DFT-LDA gives CrPt5P (space group P4/mmm) (no spin) (remark: doubtful: it includes the strain energy of another functional's geometry) an energy relative to the ferromagnetic start of 647.9 meV per Cr atom.
r2SCAN+D3(BJ) gives Sb4S2TeSeCl4 (space group Cm) a volume of 28.7 Å³/atom.
MS2 gives ScIn2YN4 (space group Pmm2, no. 25) (remark: doubtful: it includes the strain energy of another functional's geometry) a formation energy of -0.76 eV/atom.
SevenNet-l3i5 (machine-learned potential) gives Ni4N3 (space group I4/mmm, no. 139) a lowest optical phonon at the zone centre (negative if imaginary) of 63.91 cm⁻¹.
DFT (PBEsol) gives Ti6CoAg (space group I4/mmm, no. 139) a lattice constant a of 4.268 Å, a lattice constant c of 13.61 Å, a density of 6.084 g/cm³ and a mean distance to the nearest neighbour of 2.700 Å.
rev-vdW-DF2 predicts that Na2IrF6 (space group P-31m) has a density of states within about 0.2 eV of the Fermi level of 0.845 states/eV per atom, a spin polarisation near the Fermi level of -97.32 % and a largest spin moment on one atom of 0.696 μB.
HSE06 hybrid DFT predicts that Li5PSe (space group P4/mmm, no. 123) (fixed Li5PS cell) has a mean distance to the nearest neighbour of 2.498 Å and a mean distance from the Se site to its 8 nearest neighbours of 2.477 Å.
r2SCAN+rVV10 predicts that Co2Cu3 (space group R-3m, no. 166) has a density of states within about 0.2 eV of the Fermi level of 0.469 states/eV per atom, a spin polarisation near the Fermi level of -40.88 % and a largest spin moment on one atom of 1.889 μB.